Simulation summary

Formula  Space group  System  Theory  Remark  Energy relative to the Pc order [meV/atom]
TaNbP$_2$  #1  Imm2 ordering  HSEsol  doubtful: it includes the strain energy of another functional's geometry  -0.010
MgZn$_3$O$_4$  #8  -  rigid-ion Morse (force field)  -  -0.055